First-principles data

Formula, Symmetry, System, Method, Remark, Result
Hf5ScAu8, Amm2, -, PET-OMAD-S (machine-learned potential), -, heat of formation -0.60 eV/atom
BaSrF2, R-3m, "(11-20) surface, 4.4 Å film", r²SCAN+SOC, -, electron work function 2.13 eV
Hf₄Cr₃C₂N₅, "R3m, No. 160", -, r²SCAN, -, lattice parameter along the a axis 3.152 Å; c-axis length 52.46 Å
HfTa₄C₅, "I4/m, No. 87", "(001) face, 4.5 Å thick film", PBEsol, -, electron work function 3.27 eV
Sc4IrZn3, P4/mmm, "neutral Sc-on-Zn antisite (site 1 of 3), 32-atom cell", r²SCAN+rVV10+SOC, -, electronic density of states near the Fermi level (within about 0.4 eV) 0.734 states/eV per atom
zircon ScVO₄, -, "(110) face, 9.6 Å thick film", vdW-DF3-opt2, doubtful: it includes the strain energy of another functional's geometry, surface energy σ 0.94 J m-2
Cs₂TaOCl₅, "I4mm, No. 107", "neutral Cs-site vacancy, 36 atoms per supercell", PBEsol, -, net spin magnetisation per cell 0.923 μB; maximum local spin moment 0.167 μB
SrCa₃Zn, "Cm, No. 8", "(010) face, 8.2 Å thick film", r²SCAN, -, electronic density of states near the Fermi level (within about 0.2 eV) 1.256 states/eV per atom
In₃GaSe₃S, -, "Zn-for-Ga substitution (next to 1 In, 1 S and 2 Se) in a sheet, on 1 of 4 sublattice sites", HSE06, -, calculated largest E_g near the Fermi energy 1.009 eV; calculated gap between the highest occupied and lowest unoccupied levels 0.873 eV; net spin magnetisation per cell 1 μB; maximum local spin moment 0.151 μB
Mg3Sc3Rh2, P-62m, "Hf substituting for Sc, 1 in 9", HSE06, -, electronic density of states near the Fermi level (within about 0.4 eV) 0.504 states/eV per atom
CdInSbSe, "R3m, No. 160", "(11-20) face, 13.4 Å thick film", LAK, -, electron affinity (EA) 3.96 eV
Ge₂VF₈, "C2/m, No. 12", "neutral F-site vacancy (next to 1 Ge), 33 atoms per supercell", r²SCANh, -, calculated largest E_g near the Fermi energy 1.187 eV; calculated gap between the highest occupied and lowest unoccupied levels 0.190 eV; net spin magnetisation per cell 4 μB; maximum local spin moment 1.353 μB
PbS₂, "Pnnm, No. 58", "(010) face, 10.5 Å thick film", HSE06, -, calculated smallest direct gap 1.409 eV
TaPd2, Immm, "Mg substituting for Pd, 1 in 18", HSE06, -, electronic density of states near the Fermi level (within about 0.4 eV) 0.452 states/eV per atom
NbMo3Se4Te4, P3m1, "In substituting for Mo (next to 6 Se), 1 in 9", MS0, -, electronic density of states near the Fermi level (within about 0.4 eV) 0.497 states/eV per atom
AgCuTl₂Cl₆, "I4/mmm, No. 139", -, PBEsol, -, electronic density of states near the Fermi level (within about 0.2 eV) 0.213 states/eV per atom; G_Hill 10.31 GPa; VRH-averaged elastic modulus E 27.99 GPa; c11 61.40 GPa; c12 39.55 GPa; c13 18.48 GPa
Zr₃Ir₂PdAl₃, "P-62m, No. 189", -, PBEsol, -, heat of formation -0.89 eV/atom
Cu₂Au₆In, "Immm, No. 71", -, LDA, -, electronic density of states near the Fermi level (within about 0.4 eV) 0.297 states/eV per atom
Mg₃PdIn, "C2/m, No. 12", "(110) face, 8.3 Å thick film", r²SCAN+rVV10, doubtful, electronic density of states near the Fermi level (within about 0.2 eV) 0.308 states/eV per atom
Sc₅Pd₄Au, "P4/mmm, No. 123", "neutral Sc-site vacancy (site 2 of 3), 40 atoms per supercell", r²SCAN-L, -, electronic density of states near the Fermi level (within about 0.4 eV) 0.720 states/eV per atom
Mg2Al3InTe8, Pm, -, HSE06, -, conduction-band effective mass 0.21 mₑ
1T-SiTe2, P-3m1, "As substituting for Te, 1 in 36", PET-OMat-S (machine-learned potential), doubtful: it includes the strain energy of another functional's geometry, energy of substitution 0.55 eV
La₂Au₃Al₄Ge, "P-4m2, No. 115", "neutral Al-site vacancy (site 2 of 3), supercell size: 30 atoms, reference: pure elements", r²SCAN+D3(BJ)+SOC, doubtful: it includes the strain energy of another functional's geometry, E_form 2.42 eV
antarcticite (CaH₁₂O₆Cl₂), -, "S-for-O substitution (3-fold site), on 1 of 12 sublattice sites", HSE06, -, calculated largest E_g near the Fermi energy 5.754 eV; calculated gap between the highest occupied and lowest unoccupied levels 5.754 eV